First-principles data

AlB4N4P [R3m] by MACE-MPA-0 (machine-learned potential) (remark: without LO-TO splitting) -> highest phonon wavenumber at q = 0 (without LO–TO splitting) 1096 1/cm
Fe6PtNi [P4/mmm], -1% uniaxial strain along [100] by PBEsol -> average DOS within approximately ±0.2 eV of the Fermi level 1.016 states/eV per atom, DOS spin polarization near EF -52.67 %, largest single-site spin moment (m_max) 2.669 μB, strain-induced change in total energy 0.136 meV/atom, axial stress under uniaxial loading (tensile positive) -0.526 GPa
PtAgCu2 [P2/m], (001)-plane biaxial strain: -1% by PBEsol -> average DOS within approximately ±0.2 eV of the Fermi level 0.352 states/eV per atom, mean Fermi velocity ⟨vF⟩ 7.143 10⁵ m/s, strain-induced change in total energy 2.887 meV/atom, direction-averaged in-plane stress σip (positive for tension) -3.378 GPa
CsRbGe2I6 [Pm] by PET-MAD-S 1.6 (machine-learned potential) (remark: without LO-TO splitting) -> highest phonon wavenumber at q = 0 (without LO–TO splitting) 182 1/cm
zincblende AlP by PBEsol (remark: without LO-TO splitting) -> highest phonon wavenumber at q = 0 (without LO–TO splitting) 434 1/cm; vs measured: zone-centre TO phonon = 54.3 meV
BaZnSe2 [P3m1], at p = 1.5 GPa by PBE -> calculated electronic band gap 0.61 eV
Ga3AlN4 [R-3m], (0001) plane strained biaxially by +1.5%, remaining dimensions unchanged by r²SCAN+D3(BJ) -> average electron effective mass 0.26 mₑ
Mg2Cd3Hg3Se8 [P222] by HSE06@PBE -> calculated smallest valence-to-conduction band gap at the same k-point 1.237 eV
HfZrSnS6 [P3m1] by PBE+D3(BJ) -> a 3.632 Å, unit cell dimension c 17.28 Å, density ρ 4.885 g/cm^3, mean distance to the closest neighbouring atom 2.557 Å, shortest center-to-vertex distance in the Hf coordination polyhedron 2.543 Å, maximum distance from Hf to its first-shell neighbors 2.543 Å
Mn2Ge2Se3Te [Pm] by LDA -> average DOS within approximately ±0.2 eV of the Fermi level 0.232 states/eV per atom, DOS spin polarization near EF -17.79 %, largest single-site spin moment (m_max) 4.192 μB
W4MoN5 [P-6m2] by PET-OMAD-S (machine-learned potential) -> formation energy -0.35 eV/atom
GeSe, 2D sheet, uniaxial ε = +1.5% along the shortest lattice translation by PBEsol -> average electron effective mass 0.20 mₑ
VNi2Si [Fm-3m] by SevenNet-l3i5 (machine-learned potential) -> formation energy -0.36 eV/atom
Ba2ZrPbO6 [Fm-3m], (111)-plane biaxial strain: -0.75% by r²SCAN+rVV10 -> calculated electronic band gap 2.75 eV
B2 RbCl, (110) plane strained biaxially by +2.4%, remaining dimensions unchanged by GW (G₀W₀@PBEsol) -> calculated smallest valence-to-conduction band gap at the same k-point 7.544 eV; vs measured: unstrained RbCl (NaCl type, Fm-3m): band gap = 8.2 eV
hexagonal WO3 [P6/mmm] by PBE0@PBE -> calculated smallest valence-to-conduction band gap at the same k-point 3.594 eV; vs measured: WO3 (P21/c): smallest direct gap = 3.5 eV (direct optical gap, photoelectrochemical)